compound	space group	case	method	average distance from Hf to its 14 nearest neighbors [Å]
Hf-Ta-W-Ru compound Hf$_{2}$Ta$_{2}$WRu	No. 25	superlattice with a 2 + 2 repeat	r²SCAN	3.061